Computed values

Q: What does HSE06 give for V_O with 2 N substituting for 2 adjacent O, near the amorphous Al2O3/amorphous In3GaZn2O8 interface (a-In3GaZn2O8 side of interface 1, d = 0.4 Å) (remark: one site in one model; this method missed its lab check)?
A: The isotropic N-14 hyperfine coupling of the atom with the most spin (charge state +1) is 29.7 MHz.

Task: estimate the HSE06 result for an O vacancy with added N near the interface of amorphous Al2O3 on amorphous InGa3Zn2O8 (4.9 Å into the amorphous InGa3Zn2O8 from interface 1) (remark: one site in one model; this method missed its lab check).
Answer: isotropic N-14 hyperfine coupling of the atom with the most spin (charge state 0) 28.9 MHz